crystal; symmetry; functional; result
monoclinic C4H3KN2O2S; P2/c; r2SCAN+rVV10; "gap slope with pressure -65.1 meV/GPa; calculated gap slope with log volume 1.52 eV; calculated least direct gap slope with log volume 1.52 eV; hydrostatic bulk modulus 23.3 GPa"
cubic Gd4Sb3; I-43d; r2SCAN+rVV10; "quadrupole coupling size (Sb) 88.3 MHz; highest NQR line (Sb) 26.5 MHz"